Computed values

| Formula | Symmetry | Case | Functional | Remark | Result |
|---|---|---|---|---|---|
| t-phase HfO$_2$ (P42/nmc) with 6.25% Gd (cation-site basis) and 1.56% compensating O vacancies (O-site basis) | - | on a (111) polar-phase template at +3% epitaxial strain, in its own energetically favored orientation, one Hf$_{30}$Gd$_2$O$_{63}$ quasirandom configuration | PBEsol | not checked against measurements; the tetragonal cell is distorted, and is tetragonal only on average | one third of the trace of the optical dielectric tensor 5.03 |
| cleavage of the Ge-O bond in the Ge model cluster GeH(GeH$_3$)$_2$-OH by aqueous HF | - | 3 added explicit waters, c(etchant) = 1 mol/L, along the associative path | r2SCAN-D4/SMD//B3LYP-D4 | this method missed its lab check; the change with temperature is unreliable | lg(k/s⁻¹) per bond from Eyring theory at 80 °C and c(etchant) = 1 mol/L 3.2 |
| all-amorphous HfO$_2$-on-InGaZnO$_4$ stack | - | model's 2 O atoms bonded to two Ga and two In in the amorphous InGaZnO4 in a stack | PBEsol on HSE06 geometries | atoms' shifts narrowly missed their lab check; one small model of the interface | mean initial-state O 1s binding energy shift relative to the average in the amorphous InGaZnO$_4$ interior 0.24 eV; lowest initial-state contribution to the oxygen 1s chemical shift from the mean peak position inside the amorphous InGaZnO$_4$ 0.21 eV; max initial-state ΔE$_B$(O 1s) relative to the average E$_B$ inside the amorphous InGaZnO$_4$ 0.28 eV |
| orthorhombic Hf$_{0.5}$Zr$_{0.5}$O$_2$ sandwiched between two TiN(111) electrodes with 5.6 extra O/nm² | - | Zr atom (bonded to 6 O at 2.00 to 2.58 Å and 1 Cl at 2.52 Å; bonded to the added Cl; 2.9 Å into the orthorhombic Hf0.5Zr0.5O2 from the electrode's outer plane that the polarization points away from) at Cl on O's site (1.6 Å into the orthorhombic Hf0.5Zr0.5O2 from the electrode's outer plane that the polarization points away from) in a stack | r2SCAN | one small model of the interface; the oxide has a head-to-head domain wall | ground-state Bader charge of Zr 2.59 e |
| LuPtSi | Pnma | after r2SCAN structural relaxation, unit cell with b < a < c | PBEsol | - | specific Sharvin conductance, (001) plane 0.355 ×10¹⁵ S/m²; specific Sharvin conductance, (100) plane 0.392 ×10¹⁵ S/m²; specific Sharvin conductance, (010) plane 0.602 ×10¹⁵ S/m²; specific Sharvin conductance, (110) plane 0.544 ×10¹⁵ S/m²; specific Sharvin conductance, (101) plane 0.374 ×10¹⁵ S/m²; specific Sharvin conductance, (011) plane 0.560 ×10¹⁵ S/m² |
| O$_2$ adsorbed on Co(0001) precovered with 1 ML H in fcc hollows | - | molecularly adsorbed at 1.19 per nm² | r2SCAN+rVV10 | not checked against measurements; at best metastable, as a reacted form is lower in r2SCAN+rVV10 | binding energy to the surface (negative if bound) -0.13 eV |
| the gas-phase reaction Bi(SiH3)3 → Bi(SiH3)2 + SiH3 | - | - | ωB97M-V//PBE0-D3(BJ) | not checked against measurements | BDE_298 223.4 kJ/mol; free energy change ΔG for the reaction at 298 K, 1 bar 176 kJ/mol; free energy change ΔG for the reaction at 500 K, 1 bar 142 kJ/mol; free energy change ΔG for the reaction at 700 K, 1 bar 109 kJ/mol |
| low-density a-InGaZnO$_4$ (ρ = 4.75 g/cm³) | - | O atom (neighbours Ga at 1.87 Å (which has 4 O), In at 2.13 Å (4 O), In at 2.15 Å (4 O); 3.08 Å from the defect) at an O vacancy (charge +1; the missing O was bonded to 1 In, 1 Ga and 1 Zn; nearest metals Zn at 1.9 Å, In at 2.1 Å, Ga at 2.1 Å, Ga at 3.1 Å and Zn at 3.7 Å) | HSE06 on r2SCAN geometries | a learned potential made the glass; this form is never the stable one in HSE06 | l = 0 component of the spin population in the atom's PAW augmentation sphere 0.013 electrons; p component of the local spin magnetization in the PAW sphere 0.069 electrons |